Calculated properties

According to transition-state theory on ωB97M-V//r2SCAN+rVV10, (cyclopentadienyl)trimethoxohafnium adsorbed on a full inhibitor layer of acetic acid (bound by AcOH + OH* → C2H3O2* + H2O; 3.4 per nm²), less one molecule per cell, on amorphous SiO₂ film surface with an areal OH density of 4.1/nm² (1.45 nm² cell, gas at 10 Pa) (remark: not checked against measurements; one patch of a glass that a learned potential made; the slab has a lower form; with estimated vibrations) has a log10 of the equilibrium fractional coverage by the intact molecule at 250 °C, ignoring reactions of -5.8.